According to DFT (PBEsol), the tantalum niobium oxide TaNbO5 in I4mm, no. 107 (at 2 GPa) has a calculated Eg^dir of 1.325 eV. According to PBEsol0, Li2CuCl3 in P-3m1 has a calculated Eg^dir of 5.180 eV. At the DFT (PBEsol) level, the indium aluminum nitride InAl3N4 in P3m1, no. 156 shows a calculated Eg^dir of 1.149 eV. At the r2SCAN0 level, the calcium magnesium chloride CaMgCl4 in C2/m, no. 12 (+2% uniaxial strain along [010]) shows a calculated Eg^dir of 7.530 eV. At the PBE0@PBE level, WMoS3Se in P3m1 shows a calculated Eg^dir of 2.704 eV. At the HSE06@PBE level, the barium strontium fluoride BaSrF4 in P4/nmm, no. 129 (+0.5% biaxial strain in the (001) plane) shows a calculated Eg^dir of 8.961 eV. At the r2SCAN meta-GGA level, MoSeTe in P-3m1, no. 164 (-2.4% biaxial strain in the (0001) plane) shows a calculated Eg^dir of 1.333 eV. At the HSE06@PBE level, B6N5P in P-62m, no. 189 (at 4.5 GPa) shows a calculated Eg^dir of 1.305 eV.